Formula; System; Functional; Remark; Isotropic component of the aluminum-27 hyperfine interaction [MHz]; b(²⁷Al) = (A_∥ − A_iso)/2 [MHz]
AlN; N vacancy defect neighboring Ca on the Al site (VN–CaAl), charge +1, spin 1/2, about Cs symmetry, nucleus: Al with 4 N at 1.87 to 1.93 Å, 2.97 Å from the atom with the most spin, mean of 2 alike; r²SCAN on HSE06 geometries; the isotropic part lacks core polarization; 8.37; 0.56